Computed values

PtPdGe2 [Pmn21], +2% uniaxial strain along [100]
functional: SevenNet-0 (machine-learned potential)
V/N: 16.7 Å³/atom

InGa3AlSb5 [Imm2]
functional: DFT (r2SCAN)
remark: doubtful: the gap is so narrow that the bands may be inverted
m_h* (harmonic average over directions): 0.043 mₑ